LaCO (space group C2/m) / GW (G0W0 from r2SCAN) / calculated smallest valence-to-conduction band separation at the same k-point 5.01 eV / calculated Eg (with SOC) 5.01 eV / calculated direct band gap with SOC 5.01 eV
NiIrIn2 (space group P4/mmm), 193Ir Mössbauer spectrum / r2SCAN / Ir quadrupole splitting 0.87 mm/s / principal EFG component Vzz at the Ir site 5.61 ×10²¹ V/m² / iridium electric field gradient (EFG) asymmetry parameter 0.00
PtMg3Sc4 (space group P4/mmm) / r2SCAN / principal EFG component Vzz at the Pt site -15.1 ×10²¹ V/m² / platinum electric field gradient (EFG) asymmetry parameter 0.00
orthorhombic perovskite lanthanum scandate, holes / r2SCAN+SOC / maximum PF/τ at 600 K 28 ×10¹⁰ W/(m K² s)
La2OSeF2 (space group R-3m), F_O center, in the growth environment that most promotes this defect / r2SCAN with HSE06 band edges / defect formation energy at mid-gap -0.79 eV
Al8Cu4Eu (space group I4/mmm) / r2SCAN+U / Curie–Weiss temperature -37 K
AuTi2B2 (space group Cmmm) / r2SCAN / principal EFG component Vzz at the Au site 13.2 ×10²¹ V/m² / gold electric field gradient (EFG) asymmetry parameter 0.55
Pb3Pt3Eu2La (space group Amm2) / r2SCAN / lanthanum electric field gradient (EFG) asymmetry parameter 0.13 / europium electric field gradient (EFG) asymmetry parameter 0.49
SnAlNb6 (space group Pm-3) / r2SCAN / B/G 2.64 / transverse elastic wave velocity vt 2.80 km s⁻¹ / average acoustic velocity 3.14 km s⁻¹ / Debye characteristic temperature 356 K
Bi2IrSe4Cl (space group C2/m), 193Ir Mössbauer spectrum / r2SCAN+rVV10 / Ir quadrupole splitting 1.48 mm/s / principal EFG component Vzz at the Ir site 8.80 ×10²¹ V/m² / iridium electric field gradient (EFG) asymmetry parameter 0.74
Sr3Rh8B6 (space group Fmmm) / r2SCAN+SOC (remark: The undoped crystal's own electrons and holes change the coefficient by 10 μV/K or more up to 10²¹ per cm³ at 300 K, up to 10²¹ at 600 K and up to 10²¹ at 900 K, and the second set's often at heavier doping and lower temperature too. Those values, of which some even have their sign reversed, hang on the overlap, and on giving electrons and holes the same relaxation time. r2SCAN can close a real gap) / Seebeck coefficient S of the undoped material at room temperature 3 uV/K / Seebeck coefficient S of the undoped material at 600 K 3 uV/K / Seebeck coefficient S of the undoped material at 900 K 3 uV/K
WO8P2 (space group C2/m), Sb_W center, in the growth environment that most promotes this defect / r2SCAN+rVV10 with HSE06 band edges / defect formation energy at mid-gap 2.33 eV
Al2Ca3As4 (space group C2/c), H_i center / HSE06 / (-/+) charge transition level above the VBM 0.43 eV / (-/+) charge transition level below the CBM 1.30 eV
HfFePt2 (space group P4/mmm) / r2SCAN+SOC / orbital moment of Hf for c-axis magnetisation -0.028 μB / orbital moment of Pt for c-axis magnetisation 0.017 μB / orbital moment per Hf atom (M ∥ a) -0.030 μB / orbital moment per Fe atom (M ∥ a) 0.047 μB
YPtZn2Al (space group Imm2) / r2SCAN / principal EFG component Vzz at the Pt site 15.7 ×10²¹ V/m² / platinum electric field gradient (EFG) asymmetry parameter 0.79
PtRh6Fe (space group P-6m2) / r2SCAN+SOC / magnetocrystalline anisotropy constant 0.59 MJ/m³ / E_MAE 0.41 meV per magnetic atom
MoCu2Te4 (space group I-42m), n-type carriers / HSE06+SOC / absolute Seebeck coefficient S(T = 300 K) at doping level N = 1e+18 cm⁻³ -543 uV/K / absolute Seebeck coefficient S(T = 300 K) at doping level N = 1e+19 cm⁻³ -350 uV/K / absolute Seebeck coefficient S(T = 300 K) at doping level N = 1e+20 cm⁻³ -186 uV/K / absolute Seebeck coefficient S(T = 300 K) at doping level N = 1e+21 cm⁻³ -83 uV/K
IrFe3Nb2 (space group P63/mmc), recoil-free γ-ray resonance absorption by iridium-193 / r2SCAN / Ir quadrupole splitting 0.39 mm/s / principal EFG component Vzz at the Ir site 2.56 ×10²¹ V/m² / iridium electric field gradient (EFG) asymmetry parameter 0.00
Pt2Ca3 (space group R-3) / r2SCAN / principal EFG component Vzz at the Pt site -16.4 ×10²¹ V/m² / platinum electric field gradient (EFG) asymmetry parameter 0.27
V2BiLaO8 (space group I-4m2) / r2SCAN / polaron mass for holes 7.7 m0
Sn2TeS6 (space group P-31m) / r2SCAN+rVV10 and r2SCAN / polaronic electron mass 0.88 m0 / polaron mass for holes 1.9 m0
Ti2TaO6 (space group P42nm) / r2SCAN+U / shortest Ti–O bond length 1.93 Å / shortest Ta–O bond length 1.96 Å
SrAl2As2O7 (space group R32) / r2SCAN / root-mean-square displacement of Sr along one axis at 298 K 0.100 Å / root-mean-square displacement of Al along one axis at 298 K 0.087 Å / root-mean-square displacement of As along one axis at 298 K 0.090 Å / root-mean-square displacement of O along one axis at 298 K 0.111 Å
SrLa3Au4 (space group P4/mmm) / r2SCAN / principal EFG component Vzz at the Au site 3.41 ×10²¹ V/m² / gold electric field gradient (EFG) asymmetry parameter 0.59 / unsigned quadrupole coupling constant (QCC) of Au 45.1 MHz / position of the highest-frequency peak in the gold NQR spectrum 23.8 MHz